DFT results

| Formula | Case | Method | Remark | Result |
|---|---|---|---|---|
| OH-terminated amorphous SiO2 (4.1 OH nm⁻²) | band of the O-H stretch of hydrogen-bonded OH bonded to Si (one mode per cell) at the reacting site before the step O-H* + (O)2MoCl3* → (O)3MoCl2* + HCl (earlier: MoCl5 binds at O-H and loses Cl as HCl, then the grafted group loses Cl as HCl to another O-H), 1.5 nm² supercell | DFT-PBEsol | one small patch, and a learned potential made the glass | mean length of the stretching bonds 0.990 Å |
| clean Mo(110) | band of the C-H stretch of CH bonded to two C and two Mo (the higher in wavenumber of 2 such; one mode per cell) at the reacting site after the step C5H5* → C5H4* + H* (earlier: Cp is adsorbed alone), 1.1 nm² supercell | r²SCAN+rVV10 | the product may have lower forms | mean length of the stretching bonds 1.106 Å; Cartesian force constant between the bond's two atoms (along the bond) 27.2 eV/Å² |
| hydroxylated monoclinic HfO2(-111), with 2.3 terminal OH and 2.3 bridging OH per nm² | band of the O-H stretch of hydrogen-bonded OH bonded to two Hf (one mode per cell) at the reacting site before the step O-H* + Ru(EtCp)(dmpd) → O-Ru(EtCp)* + Hdmpd (dmpd = 2,4-dimethylpentadienyl), 1.3 nm² cell | rev-vdW-DF2 | - | mean length of the stretching bonds 1.012 Å |
| hydroxylated α-Al2O3(0001), with 15.3 bridging OH per nm² | band of the O-H stretch of hydrogen-bonded OH bonded to two Al and Hf (one mode per cell) at the reacting site after the step O-H* + O-Hf(OH)3* → (O)2Hf(OH)2* + H2O (earlier: HfCl4 binds at O-H and loses Cl as HCl, then H2O replaces the grafted group's Cl with OH, releasing HCl (three times)), 1.4 nm² cell | r²SCAN+rVV10 | the product may have lower forms | mean length of the stretching bonds 0.980 Å; Cartesian force constant between the bond's two atoms (along the bond) 41.1 eV/Å²; hydrogen-bond length from H to O 2.07 Å |
| AlN(10-10), with one OH on each top Al and one H on each top N | band of the antisymmetric Al-N stretch of NH bonded to three Al (2 modes per cell) at the reacting site before the step O-H* + MoO2Cl2 → O-MoO2Cl* + HCl, 0.9 nm² cell | r²SCAN+rVV10 | - | mean length of the stretching bonds 1.887 Å; Cartesian force constant between the bond's two atoms (along the bond) 9.6 eV/Å² |
| clean Co(0001) | band of the symmetric Mo-F stretch of F bonded to two Co and Mo (mixed with the symmetric Co-F stretch of F bonded to two Co and Mo; one mode per cell) at the reacting site after the step MoF6 → MoF5* + F*, 0.8 nm² supercell | r²SCAN+rVV10 | the product may have lower forms | mean length of the stretching bonds 2.145 Å; Cartesian force constant between the bond's two atoms (along the bond) 3.9 eV/Å²; share of the named motion in the band 63 % |
| adsorbate-free amorphous InGaZnO4 | band of the Al-O stretch of O bonded to Al and three Zn (mixed with the motion of the slab's own bonds; one mode per cell) at the reacting site before the step AlMe2* → AlMe* + Me* (earlier: AlMe3 monomer dissociates at its bond to Me), 1.2 nm² supercell | DFT-PBEsol | one small patch, and a learned potential made the glass | mean length of the stretching bonds 1.873 Å |
| β-Si3N4(10-10) with 4.5 NH2/nm² and 4.5 NH/nm² | band of the N-H stretch of weakly hydrogen-bonded NH bonded to Hf and Si (one mode per cell) at the reacting site after the step N-H* + Hf(NMe2)4 → N-Hf(NMe2)3* + HNMe2, 1.3 nm² supercell | rev-vdW-DF2 | the product may have lower forms | mean length of the stretching bonds 1.024 Å |
| hydroxylated monoclinic ZrO2(-111), with 4.5 bridging OH per nm² | band of the Hf-O stretch of OH bonded to Hf and Zr (mixed with the bend of OH bonded to Hf and Zr; Hf-O stretch of O bonded to Hf and two Zr; one mode per cell) at the reacting site after the step O-H* + HfCl4 → O-HfCl3* + HCl, 1.3 nm² cell | rev-vdW-DF2 | the product may have lower forms | mean length of the stretching bonds 2.075 Å |
| InP(110) (bare) | band of the Mo-P stretch of P bonded to three In and Mo (mixed with the motion of the slab's own bonds; one mode per cell) at the reacting site after the step MoO2Cl2 → MoO2Cl* + Cl*, 1.5 nm² supercell | r²SCAN+rVV10 | the product may have lower forms | mean length of the stretching bonds 2.350 Å; Cartesian force constant between the bond's two atoms (along the bond) 10.6 eV/Å²; share of the named motion in the band 69 % |
| H-terminated Si(110) (apart from the reaction site) | band of the Si-H stretch of SiH bonded to three Si (2 modes per cell) beside the reacting site before the step AsH3(g) → AsH2* + H* (at two bonded surface atoms (bare Ge and bare Ge)), 1.3 nm² supercell | DFT-PBEsol | - | mean length of the stretching bonds 1.510 Å |
| (2×2)-O/Ru(0001), 0.25 ML in hcp hollow sites | band of the antisymmetric Ru-O stretch of O bonded to four Ru (the lower in wavenumber of 2 such; one mode per cell) at the reacting site after the step RuCp2 → Ru(C5H5)* + C5H5*, 1.0 nm² supercell | DFT-PBEsol | the product may have lower forms | mean length of the stretching bonds 2.046 Å |
| Ir(111), with a quarter layer of O in fcc hollows (2×2) | band of the symmetric C-H stretch of CH2 bonded to C and Ir (one mode per cell) at the reacting site after the step Ru(EtCp)2 → C14H17Ru* + H* (Ru(EtCp)2 dissociates at a C-H bond of an ethyl's CH3), 1.0 nm² cell | rev-vdW-DF2 | the product may have lower forms | mean length of the stretching bonds 1.104 Å |
| clean Al(111) | band of the symmetric Al-Si stretch of Si bonded to three Al and two C (mixed with the motion of the slab's own bonds; one mode per cell) at the reacting site after the step SiMe3* → SiMe2* + Me* (earlier: SiMe3(NMe2) dissociates at its bond to NMe2), 1.1 nm² supercell | DFT-PBEsol | the product may have lower forms | mean length of the stretching bonds 2.662 Å |
| InAs(110) (bare) | band of the antisymmetric C-H stretch of CH3 bonded to N (2 modes per cell) at the reacting site after the step SiMe3(NMe2) → SiMe3* + NMe2*, 1.6 nm² supercell | rev-vdW-DF2 | the product may have lower forms | mean length of the stretching bonds 1.105 Å |
| bare GaN(10-10) | band of the Ga-N stretch of N bonded to three Ga and Hf (mixed with the symmetric Hf-N stretch of N bonded to three Ga and Hf; the higher in wavenumber of 2 such; one mode per cell) at the reacting site after the step HfCl4 → HfCl3* + Cl*, 1.0 nm² cell | DFT-PBEsol | the product may have lower forms | mean length of the stretching bonds 1.981 Å |
| clean Rh(111) | band of the Al-C stretch of CH3 bonded to Al (mixed with the rock of CH3 bonded to Al; one mode per cell) at the reacting site after the step AlMe3 → AlMe2* + Me*, 1.0 nm² supercell | rev-vdW-DF2 | the product may have lower forms | mean length of the stretching bonds 1.959 Å |